A surface Ir atom (bonded to H and 9 Ir, and to B of the adsorbate; 0.1 Å above the adsorbate-free surface's top heavy atom; one of 2 alike) beside reacted B2H6 (split into B2H3 (on Ir) and 3 × H (on Ir)) on clean Ir(111) (0.98 nm⁻² coverage) was studied in PBEsol ΔSCF on r²SCAN+rVV10 geometries (remark: its lab check passed, but had no case like this; other products may be lower), where its Ir 4f7/2 XPS peak position on a Fermi-referenced binding-energy scale calibrated with one measured line equals 60.54 eV and its Ir 4f7/2 CLS relative to the substrate component equals -0.27 eV.